Simulation summary

compound & space group & case & theory & E_form [eV] \\
\hline
Ca2 I6 Pb1 & P-31m & neutral iodine vacancy, relative to the pure elements, supercell of 27 atoms & r2SCAN+D3(BJ) & 3.4 \\